First-principles data

| Formula | Space group | Method | Formation energy [eV/atom] |
|---|---|---|---|
| BeLa3CN2 | P4/mmm, #123 | r²SCAN | -0.93 |